First-principles data

BaScS₂F (P4/mmm, no. 123)
functional: r2SCAN shifted to the HSE06 gap
refractive index extrapolated to infinite wavelength: 2.27
electronic contribution to the dielectric constant: 5.15
real part of the complex refractive index at 589 nm: 2.42
long-wavelength birefringence: 0.342
Δn(589 nm): 0.476
optical absorption edge at 1 μm⁻¹ (direct transitions only): 2.65 eV

Mg₂Ag₄Zn₃ (C2/m, no. 12)
functional: r²SCAN
unscreened intraband plasma energy: 7.88 eV
minimum Drude plasma frequency over polarization directions: 7.10 eV
energy of the lowest-lying plasmon: 8.57 eV
−ε′/ε″ (633 nm): 1.0
opaque-surface solar absorptance α_sol: 21 %
T_vis of a 10 nm film: 30 %

K₄CaPu₃O₁₂ (Im-3m, no. 229)
functional: r²SCAN
11 component of the elastic stiffness tensor in Voigt notation: 215 GPa
12 component of the elastic stiffness tensor in Voigt notation: 45.9 GPa
44 component of the elastic stiffness tensor in Voigt notation: 41.1 GPa

Cu4PdS4 (I-42m)
functional: r²SCAN
average net Bader charge per Cu atom: 0.62 e
average net Bader charge per Pd atom: 0.16 e
average net Bader charge per S atom: -0.66 e

Mg₂AlSi (P2₁/m, no. 11)
functional: r²SCAN
bulk modulus: 56 GPa

Sc₄BiSb₂ (I-42d, no. 122)
functional: r²SCAN
Sc-site μ_spin magnitude (incl. SOC): 0.50 μB
total spin magnetic moment with spin-orbit coupling: 2.99 μB per formula unit

Sc₅In₄ (P6₃/mcm, no. 193)
functional: r²SCAN
computed energy gap: 0.00 eV

CaPt12B6 (R-3m)
functional: r²SCAN
density of states at the Fermi energy including spin-orbit interaction: 0.31 per eV per atom
cohesive energy E_c including the spin-orbit interaction: 5.59 eV/atom

HfRh₄Zn₃ (P4/mmm, no. 123)
functional: r²SCAN
Fermi-level DOS projected onto Hf 5d orbitals (per eV per Hf atom): 0.25
Fermi-level DOS projected onto Rh 4d orbitals (per eV per Rh atom): 0.42
Fermi-level DOS projected onto Zn 3d orbitals (per eV per Zn atom): 0.011

K₂CoF₆ (Fm-3m, no. 225)
functional: r2SCAN+U
magnetisation μ_0M: 0.089 T

KGeAsSe₃ (P2₁/m, no. 11)
functional: r2SCAN+rVV10 shifted to the HSE06 gap
refractive index at 589 nm in a direction 35° from the a axis: 3.22
refractive index n_b at 589 nm: 3.92
refractive index at 55° from [001] at a wavelength of 589 nm: 4.31

Ba₂CaAlSn₂ (Ibam, no. 72)
functional: r²SCAN
density of states at the Fermi energy including spin-orbit interaction: 0.52 per eV per atom

TlCoZrS3 (P21/m)
functional: r²SCAN
electron DOS mass m_de: 1.1 m0
effective conduction band density of states (300 K): 3e+19 cm⁻³
energy separation to the next conduction band of the same spin: 0.00 eV
hole effective mass m_h*: 5.4 m0
m*_DOS,h: 9.3 m0
effective density of states for holes at room temperature: 7.1e+20 cm⁻³

C₁₅H₉Br₃N₂O₄S (P-1, no. 2)
functional: r2SCAN+rVV10
electron DOS mass m_de: 7.5 m0
effective conduction band density of states (300 K): 5.1e+20 cm⁻³
energy offset of the second conduction band from the first: 0.20 eV
hole effective mass m_h*: 5.2 m0
m*_DOS,h: 7.3 m0
effective density of states for holes at room temperature: 5e+20 cm⁻³

C₁₅H₁₄O₂ (P-1, no. 2)
functional: r2SCAN+rVV10
C 2p orbital occupancy per atom: 2.8
barycentre of the filled part of the C 2p band referenced to the valence band edge E_v: -4.50 eV
H 1s orbital occupancy per atom: 0.7
barycentre of the filled part of the H 1s band referenced to the valence band edge E_v: -5.15 eV
O 2p orbital occupancy per atom: 4.4
barycentre of the filled part of the O 2p band referenced to the valence band edge E_v: -4.09 eV

Ba₂Ni₂CuN₂ (Cmce, no. 64)
functional: r²SCAN
average net Bader charge per Ba atom: 1.26 e
average net Bader charge per Ni atom: 0.06 e
average net Bader charge per Cu atom: 0.22 e
average net Bader charge per N atom: -1.43 e